ferroelectric Pca2_1 Hf<sub>0.5</sub>Zr<sub>0.5</sub>O<sub>2</sub>(001) film sandwiched between Ti-terminated TiN(111) electrodes under short-circuit conditions, 8 cation planes thick, ordered alloy, rock-salt TiN strained to fit the film, abrupt single-domain model, polarization counted from cubic fluorite, with 1/2 O removed and 1/2 N added for each outermost cation at its top interface, polarized toward the top interface by spin-polarized r2SCAN+rVV10 on geometries relaxed without spin (remark: the same calculation in HSE06 missed its lab check; the film became distorted at an interface) -> Φ<sub>n</sub> (P pointing away from the interface) 0.95 eV, n-type Schottky barrier with polarisation pointing towards the interface 0.54 eV, E<sub>F</sub> − E<sub>V</sub> at the interface that the polarisation points away from 3.64 eV, p-type SBH (polarization into the interface) 4.05 eV